Calculated properties

Formula  Symmetry  Functional  Result
Ti4MnCu3  P4/mmm  r2SCAN  saturation magnetisation μ_0M_s 0.28 T; spin polarisation at the Fermi level 4 %
ordered TiSe<sub>0.5</sub>S<sub>1.5</sub>  R-3m  r²SCAN+rVV10  spectral reflectance R(λ) at 450 nm 22 %; spectral reflectance R(λ) at 550 nm 41 %; spectral reflectance R(λ) at 633 nm 46 %; spectral reflectance R(λ) at 650 nm 46 %